Within HISS, cubic Au3N (Pm-3m, no. 221) is found to have a lowest zone-center optical phonon frequency (negative if imaginary) of 41.28 cm^-1. Mn3Ga (Fm-3m) was studied in DFT-PBEsol, where its volume per atom equals 11.6 Å³ per atom.